DFT results

L12 Pd3Sn (space group Pm-3m) was studied in TM, where its ΔE_f equals -0.59 eV atom⁻¹. Within LDA, Co2CuSn (space group Fm-3m) is found to have a ΔE_f of -0.01 eV atom⁻¹. InSnGaF6 (space group P3) was studied in LDA, where its ΔE_f equals -2.53 eV atom⁻¹. BiSbTe2O7 (space group C2/m) was studied in MACE-MPA-0 (machine-learned potential), where its ΔE_f equals -1.31 eV atom⁻¹.